{"compound": "β-N4Si3", "system": "magnesium–vacancy complex (MgSi–VN), charge 0, spin 1/2, on the N site with 3 Si at a mean 1.73 Å, about Cs symmetry, nucleus: N with 3 Si at 1.69 to 1.75 Å, 1.69 Å from the atom with the most spin", "method": "r²SCAN on HSE06 geometries", "remark": "this charge is never the stable one; in a test radical the isotropic part was over 25% off the all-electron value", "¹⁴N Fermi contact hyperfine constant [MHz]": 19.5, "¹⁴N dipolar HFCC A_dip (A∥ = A_iso + 2A_dip) [MHz]": 3.47}
{"compound": "2H-AlN", "system": "aluminum vacancy (VAl), charge -1, spin 1, about Cs symmetry, nucleus: N with 4 Al at 1.88 to 1.90 Å, 2.91 Å from the atom with the most spin, mean of 2 alike", "method": "PBEsol on HSE06 geometries", "¹⁴N Fermi contact hyperfine constant [MHz]": 1.18, "¹⁴N dipolar HFCC A_dip (A∥ = A_iso + 2A_dip) [MHz]": 1.17, "CQ(¹⁴N) [MHz]": -0.07, "spin-up minus spin-down electron count in the atom's Voronoi cell [electrons]": 0.042}
{"compound": "wurtzite GaN", "space_group": "P63mc", "system": "Al on Ga's site next to interstitial N, charge 0, spin 1/2, about C1 symmetry, nucleus: N with 1 N at 1.36 Å, 1 Al at 1.85 Å and 1 Ga at 1.86 Å, part of the defect and with the most spin", "method": "r²SCAN on HSE06 geometries", "remark": "in a test radical the isotropic part was over 25% off the all-electron value", "¹⁴N Fermi contact hyperfine constant [MHz]": 38.4, "¹⁴N dipolar HFCC A_dip (A∥ = A_iso + 2A_dip) [MHz]": 30.0}
{"compound": "sinoite (N2OSi2)", "system": "fluorine–hydrogen complex (F_O–H_i), charge -1, spin 1/2, about Cs symmetry, nucleus: N with 3 Si at 1.71 to 1.81 Å, 1.81 Å from the atom with the most spin, mean of 2 alike", "method": "r²SCAN on HSE06 geometries", "remark": "this charge is never the stable one; in a test radical the isotropic part was over 25% off the all-electron value", "¹⁴N Fermi contact hyperfine constant [MHz]": 6.55, "¹⁴N dipolar HFCC A_dip (A∥ = A_iso + 2A_dip) [MHz]": 1.21}
{"compound": "alpha-quartz SiO2", "space_group": "P3221", "system": "interstitial N, charge -2, spin 1/2, about C1 symmetry, nucleus: N with 2 Si at 1.73 to 1.76 Å, part of the defect and with the most spin", "method": "PBEsol on HSE06 geometries", "remark": "this charge is never the stable one", "¹⁴N Fermi contact hyperfine constant [MHz]": 14.9, "¹⁴N dipolar HFCC A_dip (A∥ = A_iso + 2A_dip) [MHz]": 31.2, "CQ(¹⁴N) [MHz]": 3.90, "spin-up minus spin-down electron count in the atom's Voronoi cell [electrons]": 0.658}
{"compound": "h-BN", "system": "hydrogen interstitial defect (H_i), at the measured lattice, charge 0, spin 1/2, about C3v symmetry, nucleus: N with 3 B at 1.45 Å, 3.26 Å from the atom with the most spin, mean of 3 alike", "method": "PBEsol on HSE06 geometries", "remark": "this charge is never the stable one", "¹⁴N Fermi contact hyperfine constant [MHz]": 0.16, "¹⁴N dipolar HFCC A_dip (A∥ = A_iso + 2A_dip) [MHz]": 0.75, "CQ(¹⁴N) [MHz]": 0.19, "spin-up minus spin-down electron count in the atom's Voronoi cell [electrons]": 0.015}
{"compound": "bixbyite In2O3", "system": "nitrogen–fluorine complex (N_O–F_i), charge -1, spin 1/2, about C1 symmetry, nucleus: N with 3 In at 2.13 to 2.19 Å, part of the defect and with the most spin", "method": "DD-PBE0 on HSE06 geometries", "remark": "a lower, rearranged state exists", "¹⁴N Fermi contact hyperfine constant [MHz]": 22.8, "¹⁴N dipolar HFCC A_dip (A∥ = A_iso + 2A_dip) [MHz]": 36.9, "CQ(¹⁴N) [MHz]": 5.29, "spin-up minus spin-down electron count in the atom's Voronoi cell [electrons]": 0.846}
{"compound": "GaInO4Zn", "space_group": "P2/m", "system": "nitrogen–tin complex (NO–SnGa), Ga and Zn ordered in rows, charge +1, spin 1/2, on the O site with 2 Ga and 2 Zn at a mean 2.03 Å, about C1 symmetry, nucleus: N with 1 Ga at 1.92 Å, 1 Zn at 1.98 Å and 1 Sn at 2.03 Å, part of the defect and with the most spin", "method": "DD-PBE0 on HSE06 geometries", "¹⁴N Fermi contact hyperfine constant [MHz]": 29.7, "¹⁴N dipolar HFCC A_dip (A∥ = A_iso + 2A_dip) [MHz]": 38.8, "CQ(¹⁴N) [MHz]": 4.20, "spin-up minus spin-down electron count in the atom's Voronoi cell [electrons]": 0.833}